DFT results

1. Ca2 O3 Zn1 in Cmc2_1: G0W0 with the Bethe-Salpeter equation (from r2SCAN) energy of the lowest direct exciton by G0W0 and the Bethe-Salpeter equation 4.37 eV, calculated binding energy of the exciton that the optical gap counts 0.42 eV
2. chalcopyrite silver gallium ditelluride: G0W0 with the Wannier-Mott model (from r2SCAN) energy of the lowest direct exciton by G0W0 and the Bethe-Salpeter equation 1.22 eV